DFT results

RhZn2Ga (P21/m, #11); r²SCAN; minimum distance from Zn to its nearest neighbors 2.423 Å; longest Zn–X distance (X = first-shell neighbor) 2.865 Å